Q: What does BEEF-vdW on rev-vdW-DF2 geometries give for an ordered monolayer of the amine C4H11N (R-NH2 → RNH2*, R = butyl) on bare α-Al2O3(0001) (2.56 molecules per nm², 1 per cell) (remark: not checked against measurements)?
A: The reaction energy per molecule relative to the uncoated surface and gas-phase molecules (negative = favorable) is -1.88 eV.

Q: What does r2SCAN+rVV10 on rev-vdW-DF2 geometries give for an ordered monolayer of the thiol C8H18S (R-SH → RS* + H*, R = octyl, H* on a surface anion) on bare wurtzite ZnO(10-10) (4.47 molecules per nm², 3 per cell) (remark: not checked against measurements)?
A: The reaction energy per molecule relative to the uncoated surface and gas-phase molecules (negative = favorable) is -2.49 eV.

Task: estimate the optB88-vdW on rev-vdW-DF2 geometries result for an ordered monolayer of the phosphonic acid C11H23O3P (R-PO(OH)2 → RPO3H* + ½ H2, R = undec-10-enyl) on clean Cu(111) (5.21 molecules per nm², 2 per cell) (remark: not checked against measurements).
Answer: reaction energy per molecule relative to the uncoated surface and gas-phase molecules (negative = favorable) -2.61 eV

Q: What does BEEF-vdW on rev-vdW-DF2 geometries give for an ordered monolayer of the thiol C6HF5S (R-SH → RS* + H*, R = pentafluorophenyl, H* on a surface anion) on clean Cu2O(111) surface (2.15 molecules per nm², 2 per cell) (remark: not checked against measurements; a non-stoichiometric surface may be more stable; includes a rearrangement of the surface)?
A: The reaction energy per molecule relative to the uncoated surface and gas-phase molecules (negative = favorable) is -1.89 eV.

Q: What does BEEF-vdW on rev-vdW-DF2 geometries give for an ordered monolayer of the sulfonic acid C12H26O3S (R-SO3H → RSO3* + H*, R = dodecyl, H* on a surface anion) on bare anatase TiO2(101) (3.45 molecules per nm², 2 per cell) (remark: not checked against measurements)?
A: The reaction energy per molecule relative to the uncoated surface and gas-phase molecules (negative = favorable) is -2.11 eV.

Q: What does r2SCAN+rVV10 on rev-vdW-DF2 geometries give for an ordered monolayer of the thiol C4H10S (R-SH → RS* + H*, R = butyl, H* on a surface anion) on clean monoclinic HfO2(001) (3.79 molecules per nm², 1 per cell) (remark: not checked against measurements)?
A: The reaction energy per molecule relative to the uncoated surface and gas-phase molecules (negative = favorable) is -2.03 eV.

Task: estimate the optB88-vdW on rev-vdW-DF2 geometries result for an ordered monolayer of the aminosilane C16H21NSi (O-H* + R-SiMe2(NMe2) → O-SiMe2R* + HNMe2, R = biphenyl-4-yl) on OH-terminated α-quartz SiO2(0001) with 9.7 geminal OH groups per nm² (1.95 molecules per nm², 2 per cell) (remark: not checked against measurements).
Answer: reaction energy per molecule relative to the uncoated surface and gas-phase molecules (negative = favorable) -1.56 eV

Q: What does optB88-vdW on rev-vdW-DF2 geometries give for an ordered monolayer of the phosphonic acid C11H25O3P (R-PO(OH)2 → RPO3H* + ½ H2, R = undecyl) on bare Mo(110) (3.58 molecules per nm², 1 per cell) (remark: not checked against measurements)?
A: The reaction energy per molecule relative to the uncoated surface and gas-phase molecules (negative = favorable) is -3.87 eV.

Task: estimate the BEEF-vdW on rev-vdW-DF2 geometries result for an ordered monolayer of the phosphonic acid C4H11O3P (R-PO(OH)2 → RPO3H* + ½ H2, R = butyl) on clean Ru(0001) (4.54 molecules per nm², 2 per cell) (remark: not checked against measurements).
Answer: reaction energy per molecule relative to the uncoated surface and gas-phase molecules (negative = favorable) -1.66 eV and bare-surface work function Φ0 5.23 eV

Q: What does optB88-vdW on rev-vdW-DF2 geometries give for an ordered monolayer of the amine C10H6F17N (R-NH2 → RNH2*, R = 1H,1H,2H,2H-perfluorodecyl) on clean monoclinic WO3(001) (1.84 molecules per nm², 1 per cell) (remark: not checked against measurements)?
A: The reaction energy per molecule relative to the uncoated surface and gas-phase molecules (negative = favorable) is -2.80 eV.

Q: What does optB88-vdW on rev-vdW-DF2 geometries give for an ordered monolayer of the phosphonic acid C11H25O4P (R-PO(OH)2 → RPO3H* + ½ H2, R = 11-hydroxyundecyl) on bare Co(0001) (4.76 molecules per nm², 1 per cell) (remark: not checked against measurements)?
A: The reaction energy per molecule relative to the uncoated surface and gas-phase molecules (negative = favorable) is -3.13 eV.

Task: estimate the r2SCAN+rVV10 on rev-vdW-DF2 geometries result for an ordered monolayer of the carboxylic acid C9H18O2 (R-COOH → RCOO* + H*, R = octyl, H* on a surface anion) on clean monoclinic ZrO2(-111) (2.25 molecules per nm², 1 per cell) (remark: not checked against measurements).
Answer: reaction energy per molecule relative to the uncoated surface and gas-phase molecules (negative = favorable) -3.29 eV

Task: estimate the r2SCAN+rVV10 on rev-vdW-DF2 geometries result for an ordered monolayer of the sulfonic acid C12H26O3S (R-SO3H → RSO3* + ½ H2, R = dodecyl) on clean W(110) (3.54 molecules per nm², 1 per cell) (remark: not checked against measurements).
Answer: reaction energy per molecule relative to the uncoated surface and gas-phase molecules (negative = favorable) -3.51 eV and bare-surface work function Φ0 5.02 eV

Q: What does r2SCAN+rVV10 on rev-vdW-DF2 geometries give for an ordered monolayer of the phosphonic acid C10H6F17O3P (R-PO(OH)2 → RPO3H* + ½ H2, R = 1H,1H,2H,2H-perfluorodecyl) on clean Ag(111) (3.47 molecules per nm², 1 per cell) (remark: not checked against measurements)?
A: The reaction energy per molecule relative to the uncoated surface and gas-phase molecules (negative = favorable) is -2.20 eV and the bare-surface work function Φ0 is 4.56 eV.

Task: estimate the optB88-vdW on rev-vdW-DF2 geometries result for an ordered monolayer of the thiol C4H10S (R-SH → RS* + ½ H2, R = butyl) on clean Rh(111) (5.36 molecules per nm², 1 per cell) (remark: not checked against measurements).
Answer: reaction energy per molecule relative to the uncoated surface and gas-phase molecules (negative = favorable) -2.17 eV

Q: What does rev-vdW-DF2 give for an ordered monolayer of the phosphonic acid C10H6F17O3P (R-PO(OH)2 → RPO3H* + ½ H2, R = 1H,1H,2H,2H-perfluorodecyl) on bare TiN(100) (2.8 molecules per nm², 1 per cell) (remark: not checked against measurements)?
A: The reaction energy per molecule relative to the uncoated surface and gas-phase molecules (negative = favorable) is -3.35 eV, the reaction energy per unit area relative to the uncoated surface and gas-phase molecules (negative = favorable) is -9.4 eV/nm² and the bare-surface work function Φ0 is 3.20 eV.

Q: What does BEEF-vdW on rev-vdW-DF2 geometries give for an ordered monolayer of the aminosilane C16H21NSi (O-H* + R-SiMe2(NMe2) → O-SiMe2R* + HNMe2, R = biphenyl-4-yl) on OH/NH-terminated β-Si3N4(0001) (6.0 and 6.0 nm⁻², respectively) (2 molecules per nm², 1 per cell) (remark: not checked against measurements)?
A: The reaction energy per molecule relative to the uncoated surface and gas-phase molecules (negative = favorable) is -1.34 eV.